Q: What does r²SCAN with HSE06 band edges give for an yttrium-on-bismuth antisite defect in Y$_3$BiO$_7$ (space group P-1, no. 2) (Wyckoff site 1b, x = 0, y = 0, z = 0.5) (remark: further charges may be stable)?
A: The (2−/−) charge transition level above the VBM is 1.07 eV and the (2−/−) charge transition level below the CBM is 1.98 eV.

Task: estimate the r2SCAN result for a neutral vacancy on the zirconium sublattice in Pd$_2$ZrIn (space group Fm-3m, no. 225) (μ_Zr at the Zr-rich limit).
Answer: E$_f$ 2.60 eV

Task: estimate the r²SCAN with HSE06 band edges result for a cobalt atom occupying an aluminum lattice site in Al$_4$C$_2$SeS (space group I-4, no. 82).
Answer: (+/2+) charge transition level above the VBM 0.22 eV, (+/2+) charge transition level below the CBM 2.06 eV, (0/+) charge transition level above the VBM 0.66 eV, (0/+) charge transition level below the CBM 1.63 eV, (−/0) charge transition level above the VBM 1.63 eV and (−/0) charge transition level below the CBM 0.66 eV

Q: What does HSE06 give for the complex formed by a sodium atom occupying a calcium lattice site and the hydrogen interstitial in α-CaF$_2$?
A: The metastable (−/0) charge transition level above the VBM is 7.42 eV, the metastable (−/0) charge transition level below the CBM is 2.03 eV, the metastable (2−/−) charge transition level above the VBM is 6.08 eV and the metastable (2−/−) charge transition level below the CBM is 3.37 eV.

Q: What does HSE06 give for the (11-20) surface plane of MgHfO$_3$ (space group R3c, no. 161) (top layer a half-occupied layer of O, then O, a half-occupied layer of O and Mg$_2$Hf$_2$, from the bulk band edges)?
A: The ionization energy is 8.27 eV.

Task: estimate the r²SCAN+U result for the (100) surface of Gd2Mo2O7 (space group I41/a) (ending in half a plane of O over half a plane of GdMo, half a plane of O and GdMoO3, from the bulk band edges).
Answer: ionization energy 4.10 eV

Task: estimate the r²SCAN with HSE06 band edges result for a vacancy on the barium sublattice in BaCa(CO$_3$)$_2$ (space group P2$_1$/m, no. 11) (remark: further charges may be stable).
Answer: 0–0 transition energy for electron capture starting from charge state -1 4.58 eV, lattice relaxation energy for electron capture by the -1 charge state 1.30 eV, ⟨ħω⟩ (e⁻ capture, initial q = -1) 89 meV, configuration-coordinate crossing-point barrier for electron capture by the -1 charge state 2.06 eV, photoluminescence peak energy for radiative recombination of a conduction-band electron with the defect in charge state -1 3.28 eV and emission FWHM at 300 K for electron capture in charge state -1 0.83 eV

Task: estimate the HSE06 result for the (010) surface of CdZnTe2 (space group Cm) (ending in CdZnTe2 over CdZnTe2, from the bulk band edges).
Answer: ionization energy 5.58 eV